DFT results

Crystal	Space group	Method	Remark	Energy of mixing ΔE_mix (reference states: ScAu and ScCu, both in space group Pm-3m) [meV per atom]
Sc4CuAu3	Im-3m	DFT-r2SCAN	doubtful: the cell and its end members may not have kept one structure	-3.159
tetragonal Sc2CuAu intermetallic	P4/mmm	PET-MAD-S 1.6 (machine-learned potential)	doubtful: the cell and its end members may not have kept one structure	5.258